compound	symmetry	case	method	average DOS within approximately ±0.2 eV of the Fermi level [states/eV per atom]
Ta₃WC₄	R3̄m, No. 166	external pressure of 20 GPa	WC	0.319